First-principles data

formula, case, method, remark, NQCC C_Q for ¹⁷O [MHz]
a-InGaZnO4 at a low density of 4.75 g/cm³, "O atom (bonded to 1 In, 1 Ga and 1 Zn at 1.80 to 2.11 Å), pristine, quenched model 8", HSE06 on r2SCAN geometries, such values missed their lab check; a learned potential made the glass, 4.14